Calculated properties

With r2SCAN, we obtain for ZrOsGe in P-62m, #189 a σ_abs/V for a small spherical nanoparticle in water at λ = 400–700 nm of 9.5 μm²/μm³ and a σ_abs/V for a small spherical nanoparticle in water at λ = 700–1350 nm of 5.6 μm²/μm³.

Calculations on La2RuZn16 in R3m, #160 with r2SCAN yield a σ_abs/V for a small spherical nanoparticle in water at λ = 400–700 nm of 15 μm²/μm³ and a σ_abs/V for a small spherical nanoparticle in water at λ = 700–1350 nm of 3.9 μm²/μm³.

With r2SCAN, we obtain for YZnAl4 in Cmcm a σ_abs/V for a small spherical nanoparticle in water at λ = 400–700 nm of 9.5 μm²/μm³ and a σ_abs/V for a small spherical nanoparticle in water at λ = 700–1350 nm of 3.0 μm²/μm³.

Calculations on La3Ni2Ga3 in P-62m, #189 with r2SCAN yield a σ_abs/V for a small spherical nanoparticle in water at λ = 400–700 nm of 17 μm²/μm³ and a σ_abs/V for a small spherical nanoparticle in water at λ = 700–1350 nm of 4.0 μm²/μm³.

Calculations on Mg2AgAu2 in P4/mbm, #127 with r2SCAN yield a σ_abs/V for a small spherical nanoparticle in water at λ = 400–700 nm of 16 μm²/μm³ and a σ_abs/V for a small spherical nanoparticle in water at λ = 700–1350 nm of 1.9 μm²/μm³.

With r2SCAN, we obtain for LaPdAl3 in Pnma, #62 a σ_abs/V for a small spherical nanoparticle in water at λ = 400–700 nm of 15 μm²/μm³ and a σ_abs/V for a small spherical nanoparticle in water at λ = 700–1350 nm of 5.5 μm²/μm³.

With r2SCAN+rVV10, we obtain for Ba5La3Se8 in R-3m, #166 a σ_abs/V for a small spherical nanoparticle in water at λ = 400–700 nm of 3.6 μm²/μm³ and a σ_abs/V for a small spherical nanoparticle in water at λ = 700–1350 nm of 27 μm²/μm³.

With r2SCAN, we obtain for LaPdAl in Pnma, #62 a σ_abs/V for a small spherical nanoparticle in water at λ = 400–700 nm of 18 μm²/μm³ and a σ_abs/V for a small spherical nanoparticle in water at λ = 700–1350 nm of 4.4 μm²/μm³.

Calculations on SrLa4Al5 in P4/mmm with r2SCAN yield a σ_abs/V for a small spherical nanoparticle in water at λ = 400–700 nm of 14 μm²/μm³ and a σ_abs/V for a small spherical nanoparticle in water at λ = 700–1350 nm of 3.5 μm²/μm³.

Calculations on NiRuAl2 in P4/mmm, #123 with r2SCAN yield a σ_abs/V for a small spherical nanoparticle in water at λ = 400–700 nm of 21 μm²/μm³ and a σ_abs/V for a small spherical nanoparticle in water at λ = 700–1350 nm of 6.7 μm²/μm³.

Calculations on CaInAl in P-6m2, #187 with r2SCAN yield a σ_abs/V for a small spherical nanoparticle in water at λ = 400–700 nm of 18 μm²/μm³ and a σ_abs/V for a small spherical nanoparticle in water at λ = 700–1350 nm of 5.3 μm²/μm³.

With r2SCAN, we obtain for NbNi3Pd2 in Cmmm, #65 a σ_abs/V for a small spherical nanoparticle in water at λ = 400–700 nm of 9.0 μm²/μm³ and a σ_abs/V for a small spherical nanoparticle in water at λ = 700–1350 nm of 2.7 μm²/μm³.

With r2SCAN+rVV10, we obtain for Cu2Se in C2/m a σ_abs/V for a small spherical nanoparticle in water at λ = 400–700 nm of 14 μm²/μm³ and a σ_abs/V for a small spherical nanoparticle in water at λ = 700–1350 nm of 2.6 μm²/μm³.

Calculations on BaFeC in P4/nmm, #129 with r2SCAN+rVV10 yield a σ_abs/V for a small spherical nanoparticle in water at λ = 400–700 nm of 25 μm²/μm³ and a σ_abs/V for a small spherical nanoparticle in water at λ = 700–1350 nm of 8.3 μm²/μm³.

With r2SCAN, we obtain for La4Rh3 in I-43d a σ_abs/V for a small spherical nanoparticle in water at λ = 400–700 nm of 13 μm²/μm³ and a σ_abs/V for a small spherical nanoparticle in water at λ = 700–1350 nm of 4.3 μm²/μm³.

With r2SCAN, we obtain for Ba3Zn2In in P4/mmm, #123 a σ_abs/V for a small spherical nanoparticle in water at λ = 400–700 nm of 36 μm²/μm³ and a σ_abs/V for a small spherical nanoparticle in water at λ = 700–1350 nm of 7.3 μm²/μm³.

With r2SCAN, we obtain for Mg2RhIr in Fm-3m, #225 a σ_abs/V for a small spherical nanoparticle in water at λ = 400–700 nm of 28 μm²/μm³ and a σ_abs/V for a small spherical nanoparticle in water at λ = 700–1350 nm of 3.8 μm²/μm³.

With r2SCAN, we obtain for CaCu5In in R-3m a σ_abs/V for a small spherical nanoparticle in water at λ = 400–700 nm of 22 μm²/μm³ and a σ_abs/V for a small spherical nanoparticle in water at λ = 700–1350 nm of 2.8 μm²/μm³.

With r2SCAN, we obtain for BaNi5 in P6/mmm, #191 a σ_abs/V for a small spherical nanoparticle in water at λ = 400–700 nm of 18 μm²/μm³ and a σ_abs/V for a small spherical nanoparticle in water at λ = 700–1350 nm of 4.5 μm²/μm³.

Calculations on NiPdCuAl in I-4m2 with r2SCAN yield a σ_abs/V for a small spherical nanoparticle in water at λ = 400–700 nm of 20 μm²/μm³ and a σ_abs/V for a small spherical nanoparticle in water at λ = 700–1350 nm of 5.0 μm²/μm³.

Calculations on HfAuB in Cmcm, #63 with r2SCAN yield a σ_abs/V for a small spherical nanoparticle in water at λ = 400–700 nm of 13 μm²/μm³ and a σ_abs/V for a small spherical nanoparticle in water at λ = 700–1350 nm of 5.9 μm²/μm³.

With r2SCAN, we obtain for CaAg2Ga4 in C2/m a σ_abs/V for a small spherical nanoparticle in water at λ = 400–700 nm of 12 μm²/μm³ and a σ_abs/V for a small spherical nanoparticle in water at λ = 700–1350 nm of 3.5 μm²/μm³.

With r2SCAN, we obtain for Mg2PdGa3 in P63/mmc a σ_abs/V for a small spherical nanoparticle in water at λ = 400–700 nm of 11 μm²/μm³ and a σ_abs/V for a small spherical nanoparticle in water at λ = 700–1350 nm of 3.0 μm²/μm³.

Calculations on CaSn2Ge in P4/mmm, #123 with r2SCAN yield a σ_abs/V for a small spherical nanoparticle in water at λ = 400–700 nm of 8.4 μm²/μm³ and a σ_abs/V for a small spherical nanoparticle in water at λ = 700–1350 nm of 1.7 μm²/μm³.

With r2SCAN, we obtain for HfPt9Sn2 in P4/mmm a σ_abs/V for a small spherical nanoparticle in water at λ = 400–700 nm of 8.8 μm²/μm³ and a σ_abs/V for a small spherical nanoparticle in water at λ = 700–1350 nm of 2.5 μm²/μm³.

Calculations on Mg2Ir2Si in P4/mbm, #127 with r2SCAN yield a σ_abs/V for a small spherical nanoparticle in water at λ = 400–700 nm of 20 μm²/μm³ and a σ_abs/V for a small spherical nanoparticle in water at λ = 700–1350 nm of 4.3 μm²/μm³.

With r2SCAN, we obtain for Y3CuS in Pnma, #62 a σ_abs/V for a small spherical nanoparticle in water at λ = 400–700 nm of 26 μm²/μm³ and a σ_abs/V for a small spherical nanoparticle in water at λ = 700–1350 nm of 6.7 μm²/μm³.

Calculations on La2Ru3Si5 in Ibam with r2SCAN yield a σ_abs/V for a small spherical nanoparticle in water at λ = 400–700 nm of 13 μm²/μm³ and a σ_abs/V for a small spherical nanoparticle in water at λ = 700–1350 nm of 5.2 μm²/μm³.

With r2SCAN, we obtain for SrAgGe2 in Pnma, #62 a σ_abs/V for a small spherical nanoparticle in water at λ = 400–700 nm of 12 μm²/μm³ and a σ_abs/V for a small spherical nanoparticle in water at λ = 700–1350 nm of 7.0 μm²/μm³.

Calculations on Ca6Sn2NS in Fm-3m, #225 with r2SCAN+rVV10 yield a σ_abs/V for a small spherical nanoparticle in water at λ = 400–700 nm of 9.1 μm²/μm³ and a σ_abs/V for a small spherical nanoparticle in water at λ = 700–1350 nm of 5.8 μm²/μm³.

Calculations on TlSb (thallium antimonide) in C2/m, #12 with r2SCAN+rVV10 yield a σ_abs/V for a small spherical nanoparticle in water at λ = 400–700 nm of 9.0 μm²/μm³ and a σ_abs/V for a small spherical nanoparticle in water at λ = 700–1350 nm of 3.8 μm²/μm³.

Calculations on Y3Pd5Si in Imma, #74 with r2SCAN yield a σ_abs/V for a small spherical nanoparticle in water at λ = 400–700 nm of 20 μm²/μm³ and a σ_abs/V for a small spherical nanoparticle in water at λ = 700–1350 nm of 6.5 μm²/μm³.